According to DFT (r2SCAN), interfacial Cl in the Mo(110)/Si3N4(0001) coincidence interface (beta polymorph of Si3N4) (ground-state solute site, one solute per 1.05 nm² of interface, lattice-matched at 15:2 surface cells with a 19.5° twist, Si3N4 strained by 3.6% and 1.5%) (remark: an idealized interface, with no sites tried inside the Si3N4) has a distance from the Cl solute to the nearest Mo atom of 2.44 Å, a distance from the Cl solute to the nearest N atom of 3.02 Å, a Bader charge of solute Cl of -0.68 e and a Voronoi cell volume of the Cl solute of 17.9 Å³.
At the DFT (r2SCAN) level, chlorine at the Σ13 (510)[001] symmetric tilt boundary of body-centered cubic Mo (most stable solute configuration, Γ = 1/0.76 atoms/nm²) shows a distance from the Cl solute to the nearest Mo atom of 2.33 Å, a Bader charge of solute Cl of -0.80 e and a Voronoi cell volume of the Cl solute of 17.4 Å³.
According to DFT (r2SCAN), the Cl atom at the Mo/Ta coincidence interface with Mo(110) ∥ bcc Ta(110) (lowest-energy site, 1 solute per 0.63 nm², 9:8 coincidence of surface cells, 19.5° rotation, Ta strained 1.1% and 1.1%) (remark: an idealized interface, with no sites tried inside the Ta; an atom of the conductor has entered the other material) has a distance from the Cl solute to the nearest Mo atom of 2.51 Å, a distance from the Cl solute to the nearest Ta atom of 2.53 Å, a Bader charge of solute Cl of -1.01 e and a Voronoi cell volume of the Cl solute of 15.3 Å³.
According to DFT (r2SCAN), Cl at the coincidence interface of Mo(110) with Ru(0001) (most stable site, one solute atom per 1.05 nm², matched at 15:16 surface cells, rotated by 24.7°, Ru strained by 3% and 0.9%) (remark: an idealized interface, with no sites tried inside the Ru) has a distance from the Cl solute to the nearest Mo atom of 2.49 Å, a distance from the Cl solute to the nearest Ru atom of 2.50 Å, a Bader charge of solute Cl of -0.76 e and a Voronoi cell volume of the Cl solute of 15.8 Å³.